DFT results

At the PBEsol level, a Rh_Ir center in Ca2IrLa2 (P2/m, monoclinic) (1 in 6) shows a substitution energy of 0.1 eV. At the r2SCAN+rVV10 level, an In_Pb center (site 1 of 2) in Pb7S8Sn (I4/mmm, tetragonal) (1 in 14) shows a substitution energy of 0.5 eV. According to MACE-MPA-0 (machine-learned potential), a Pb_Sn center in Ga3Pt4SnSr2 (P-4m2, tetragonal) (1 in 4) has a substitution energy of 0.8 eV. According to HSE06, an Au_Hf center in orthorhombic-II HfO2 (1 in 8) (remark: doubtful: the cell isn't fully relaxed) has a substitution energy of 13.5 eV. According to HSE06, an Y_Ba center in BaGe2Rh3 (P6/mmm, hexagonal) (1 in 6) has a substitution energy of -0.8 eV. At the PET-OMat-S (machine-learned potential) level, a Zn_Co center in L21 Co2MnSn (1 in 16) shows a substitution energy of 0.9 eV. According to SCAN+rVV10, Na substituting for Hf in HfTe5 (Cmcm) (1 in 6) (remark: doubtful: the cell isn't fully relaxed) has a substitution energy of 2.5 eV. According to HSE06, a Sn_Al center in Al2Ga2Rh3 (R-3m, rhombohedral) (1 in 8) has a substitution energy of 1.3 eV. At the PBEsol level, a Zr_V center (site 1 of 3) in NbNiV (Amm2, orthorhombic) (1 in 12) shows a substitution energy of 1.4 eV. At the HSE06 level, Si substituting for P (site 2 of 2) in LiTiP2O7 (P21) (1 in 8) (remark: doubtful: it includes the strain energy of another functional's geometry) shows a substitution energy of -0.9 eV. According to r2SCAN, a Nb_W center in D019 Co3W (P63/mmc, hexagonal) (1 in 6) has a substitution energy of -0.6 eV. At the HSE06 level, an Ag_Pt center (site 3 of 5) in BiMg3Pt12 (P4/mmm, tetragonal) (1 in 24) shows a substitution energy of 0.6 eV.